{"formula": "dissociation of SiOC(CH3)(CHC(CH3)(O))* into acac* and Si* on Ru(0001)", "case": "acac: acetylacetonate", "xc": "RPBE//rev-vdW-DF2", "remark": "not checked against measurements", "energy of reaction with all species adsorbed separately [eV]": -0.04}